DFT results

formula; symmetry; theory; result
C10H18MnN2O8; P21/c; r2SCAN+rVV10; "C44 8.4 GPa; C55 11.2 GPa; C66 9.0 GPa; C15 -3.5 GPa; C25 -1.5 GPa; C35 -10.5 GPa"
rhombohedral LaNiCuAl; R3m; r2SCAN; "C11 160 GPa; C12 59.7 GPa; C13 52.5 GPa; C33 110 GPa; C44 22.1 GPa; C14 -7.6 GPa"
C10H12ClNO2; P-1; r2SCAN+rVV10; "C44 5.8 GPa; C55 4.5 GPa; C66 8.8 GPa; C14 -0.2 GPa; C15 -0.1 GPa; C16 -4.8 GPa"
LaRh3P2; C2/m; r2SCAN; "C44 73.0 GPa; C55 76.6 GPa; C66 92.0 GPa; C15 17.1 GPa; C25 -12.5 GPa; C35 -19.2 GPa"
orthorhombic FeZr6Br14; Cmce; r2SCAN+rVV10; "C11 49.6 GPa; C12 9.7 GPa; C13 16.6 GPa; C22 37.6 GPa; C23 18.3 GPa; C33 41.1 GPa"
LaZnTl; P63/mmc; r2SCAN; "C11 131 GPa; C12 34.8 GPa; C13 38.7 GPa; C33 69.5 GPa; C44 46.7 GPa"
monoclinic Sr6TiRu2O12; C2/m; r2SCAN; "C44 68.2 GPa; C55 67.8 GPa; C66 108 GPa; C15 -0.2 GPa; C25 -0.1 GPa; C35 0.2 GPa"
rhombohedral VFe4AlSi2; R-3m; r2SCAN; "C11 499 GPa; C12 145 GPa; C13 145 GPa; C33 492 GPa; C44 174 GPa; C14 0.2 GPa"